Computed values

## orthorhombic BCoNi(110) slab in No. 69, 5.4 Å thick film
PBE results
surface energy: 2.50 J/m2

## PtNiZn2 in Pmmm, (110) surface, 4.3 Å film
vdW-DF-cx results
remark: doubtful: it includes the strain energy of another functional's geometry
surface energy: 2.07 J/m2

## trigonal Pb2SeSnTe2(10-10) slab in No. 164, 7.8 Å thick film
PET-OMat-S (machine-learned potential) results
surface energy: 0.28 J/m2

## trigonal AlAs2In2P(11-20) slab in No. 156, 4.2 Å thick film
PBE results
surface energy: 0.45 J/m2

## orthorhombic HfSi2Ti(100) slab in No. 31, 5.5 Å thick film
r²SCAN results
remark: doubtful: it includes the strain energy of another functional's geometry
surface energy: 1.96 J/m2

## t-HfO2(100) slab, 10.7 Å thick film
r²SCAN results
remark: doubtful: it includes the strain energy of another functional's geometry
surface energy: 1.34 J/m2

## trigonal AlAsPTl(11-20) slab in No. 156, 8.2 Å thick film
PET-OMat-S+D3(BJ) (machine-learned potential) results
surface energy: 0.56 J/m2

## monoclinic Al3Co2(100) slab in No. 12, 3.7 Å thick film
PBE results
remark: doubtful: it includes the strain energy of another functional's geometry
surface energy: 1.36 J/m2

## orthorhombic Cd4S2Se3Zn(100) slab in No. 44, 4.2 Å thick film
PBEsol results
surface energy: 0.32 J/m2

## rhombohedral AlInO4Zn(11-20) slab in No. 160, 8.2 Å thick film
r²SCAN results
surface energy: 1.30 J/m2

## rhombohedral CGeSi2(11-20) slab in No. 160, 8.4 Å thick film
r²SCAN results
remark: doubtful: it includes the strain energy of another functional's geometry
surface energy: 0.62 J/m2

## orthorhombic AuCu2Sn(001) slab in No. 63, 8.8 Å thick film
PBEsol results
surface energy: 0.96 J/m2

## CuPt-ordered InGaP2 in R3m, (11-20) surface, 8.1 Å film
PBEsol results
remark: doubtful: it includes the strain energy of another functional's geometry
surface energy: 0.71 J/m2

## D019 Ni3Sn(0001) slab, 8.4 Å thick film
PBE results
remark: doubtful: it includes the strain energy of another functional's geometry
surface energy: 1.30 J/m2

## CoWP in Pnma, (001) surface, 6.7 Å film
r2SCAN+rVV10 results
remark: doubtful: it includes the strain energy of another functional's geometry
surface energy: 2.93 J/m2

## hexagonal As2MoNb(11-20) slab in No. 187, 6.3 Å thick film
PBEsol results
surface energy: 1.21 J/m2